Simulation summary

WSeTe (space group P-3m1), sheet, 2 layers by DFT-LDA => cleavage energy 0.24 J/m²
orthorhombic AuCu3Sn4 (space group Cmce) by DFT (PBEsol) => formation energy -0.10 eV per atom
B33 ZrNi (001) surface, 10.2 Å film by revPBE => density of states within about 0.2 eV of the Fermi level 0.851 states/eV per atom
trigonal Zr2VN3 (space group P-3m1) by DFT (PBEsol) (remark: doubtful) => formation energy -1.65 eV per atom
monoclinic Ge2SiN4 (space group Cc) by DFT (PBE) => formation energy -0.27 eV per atom
Zr2AlC MAX phase (space group P63/mmc), B substituting for C, 1 in 8 by DFT (PBEsol) => density of states within about 0.4 eV of the Fermi level 0.451 states/eV per atom
trigonal ordered Cd0.5Hg0.5Se (space group P3m1), antimony at the selenium position (next to 3 Cd and 1 Hg), 1 in 18 by DFT (PBEsol) => theoretical gap between filled and empty levels 0.000 eV
monoclinic MgPt3N3F3 (space group Pm) by DFT (PBE) => formation energy -0.45 eV per atom
monoclinic ordered SnS1.75Se0.25 (space group Cm) by PBE+D3(BJ) => theoretical band gap 1.06 eV
MoWCr2Si8 (space group P-1) by DFT-LDA (remark: doubtful: it includes the strain energy of another functional's geometry) => energy of mixing from WCrSi4 and MoCrSi4 in the C2/m structure -0.281 meV/atom
trigonal ZrTi2C3 (space group P-3m1), neutral carbon vacancy (next to 3 Ti and 3 Zr), 24-atom cell by optB86b-vdW => density of states within about 0.4 eV of the Fermi level 0.251 states/eV per atom
orthorhombic HfZr2TiN2 (010) surface (space group Amm2), 11.5 Å film by DFT (PBE) => density of states within about 0.2 eV of the Fermi level 0.805 states/eV per atom